First-principles data

According to r2SCAN, Hf3Ni12Ga [P4/mmm] has a free-carrier plasma frequency of 2.12 eV, a square root of the mean-square Fermi velocity of 2.25 ×10⁵ m/s, a resistivity–mean free path product (ρλ) of 36.0 ×10⁻¹⁶ Ω m², an ω$_p$,min of 1.78 eV, a highest plasma frequency ω$_p$ in any direction of 2.27 eV and a product of bulk resistivity and mean free path (ρ$_{0λ}$) along the optimal axis of 30.4 ×10⁻¹⁶ Ω m².